Computed values

1. C49 ZrSi2: DFT (r2SCAN) formation energy from the elements -0.66 eV/atom [observed: formation enthalpy = -159.5 kJ/mol (orthorhombic)]
2. CuSi2P3 [Imm2]: DFT (r2SCAN) formation energy from the elements -0.27 eV/atom
3. FeCoPt2 [Imm2]: r²SCAN+rVV10 formation energy from the elements -0.25 eV/atom
4. Re3O8 [P2/m], non-spin-polarized: DFT (PBE) formation energy from the elements -1.55 eV/atom